Au6AgSn8(0001) surface (R-3, no. 148), 12.5 Å film | rev-vdW-DF2 | work function 4.3 eV
NiCdF6 (R-3, no. 148), neutral vacancy on the Ni sublattice, 32-atom cell, from the pure elements | GGA-PBEsol | formation energy 10.0 eV
Sr2SeBr2 (R-3m, no. 166) | PET-OMat-S+D3(BJ) (machine-learned potential) | formation energy -2.3 eV/atom
TaO2 (I41/a), (110) surface, 6.8 Å film | r²SCAN | electron affinity 3.7 eV
TiNb2V2B6 (Cmmm), Zr substituting for Nb, 1 in 8 | r²SCAN+SOC | density of states within about 0.4 eV of the Fermi level 0.236 states/eV per atom
V2AuS4(110) surface (Imm2, no. 44), 15.3 Å film | HSE06 | calculated band gap 0.0 eV
TaMo4Si3 (C2/c, no. 15), neutral vacancy on the Ta sublattice, 32-atom cell, from the pure elements | HSE06 (remark: doubtful: it includes the strain energy of another functional's geometry) | formation energy 1.6 eV
BaRhPt2Ga4 (R-3m), (10-10) surface, 6.1 Å film | r²SCAN+SOC | density of states within about 0.2 eV of the Fermi level 0.506 states/eV per atom
Mg3RuZn8 (P3m1), neutral Zn vacancy (site 1 of 4), 36-atom cell, from the pure elements | r²SCAN+SOC | formation energy 0.9 eV
SrLa3MgIn3 (R3m) | r²SCAN+SOC (remark: doubtful: it includes the strain energy of another functional's geometry) | formation energy -0.5 eV/atom
Ag3PTe4(100) surface (Pmn21, no. 31), 8.7 Å film | GAM | calculated band gap 1.1 eV
Sc3PtGa2Al3 (P-62m, no. 189) | r²SCAN | density of states within about 0.4 eV of the Fermi level 0.254 states/eV per atom
Co4N (Pm-3m), Sn substituting for Co (12-fold site), 1 in 32 | r²SCAN | density of states within about 0.4 eV of the Fermi level 0.832 states/eV per atom | spin polarisation near the Fermi level -76.24 % | net spin moment of the cell 50.75 μB | largest spin moment on one atom 2.139 μB
Pt2AuSn4, (0001)-cut slab, about 9 Å thick (on the ordered crystal's own axes), with Al for the outermost Sn | WC | work function 4.6 eV
CsRbPdS2(010) surface (Imm2, no. 44), 11.0 Å film | HSE03 | calculated band gap 1.2 eV
LaAuBi2 (P4/nmm, no. 129), Ni on the Au site, 1 in 8 | r²SCAN | lattice constant a 4.694 Å | lattice constant c 10.18 Å | mean distance from the doped site to its 12 nearest neighbours 3.193 Å | change in volume per atom -0.444 %
Ti2NbSn (Ama2, no. 40) | HSE06 (remark: doubtful: it includes the strain energy of another functional's geometry) | formation energy -0.3 eV/atom
melilite-type Ba2CuGe2O7 | HISS | calculated gap between filled and empty levels 4.815 eV | largest spin moment on one atom 0.811 μB
CsIF6 (R-3), (11-20) surface, 16.2 Å film | HLE16 | electron affinity 5.5 eV
Ni3In (P63/mmc), (10-10) surface, 9.1 Å film | HSE06 (remark: doubtful: it includes the strain energy of another functional's geometry) | surface energy 1.1 J/m2
Ag3SbSe3 (R-3, no. 148), Bi on the Sb site, 1 in 4 | GGA-PBEsol | substitution energy -0.3 eV
VW2Ge3Si3 (I4mm), (110) surface, 9.1 Å film | WC | work function 4.2 eV
cadmium selenide, (10-10)-cut slab, about 11 Å thick | GGA-PBEsol | electron affinity 4.6 eV
CaPtAs(11-20) surface (P-6m2, no. 187), 4.2 Å film | SG4 | density of states within about 0.2 eV of the Fermi level 0.502 states/eV per atom